With r²SCAN, we obtain for Pt3Al5Si [P3m1] a mean ε2 of the transitions between bands from 800 to 2500 nm of 36.3, a mean absorption of a small sphere in water from 700 to 1350 nm of 1.6 μm² per μm³ and a mean absorption of a small sphere in water from 400 to 700 nm of 41.2 μm² per μm³.
With r²SCAN, we obtain for Cu2Ge4SiSe7 [Imm2] a volume of 23 Å³ per atom.
Calculations on LiCa2IO6 [R-3] with r²SCAN yield a highest vibration at Γ, without the longitudinal shift of 735 cm⁻¹, a strongest Raman line between 700 and 1400 cm⁻¹ of 735 cm⁻¹, a scattering efficiency of the strongest Raman line between 700 and 1400 cm⁻¹ of 404.3 10⁻⁹ per cm and steradian, a scattering efficiency of all the Raman lines between 700 and 1400 cm⁻¹, longitudinal ones aside of 404.3 10⁻⁹ per cm and steradian and a share of the strongest Raman line between 700 and 1400 cm⁻¹ in the spectrum's area of 65 %.
Calculations on GaMoO4 [C2/m] with r2SCAN+rVV10 yield a static permittivity of 42.